Calculations on Sn3GeO6 (R3, No. 146) with DFT-LDA yield an energy of mixing from Sn2O3 and Ge2O3 in the R-3 structure of 54.74 meV/atom.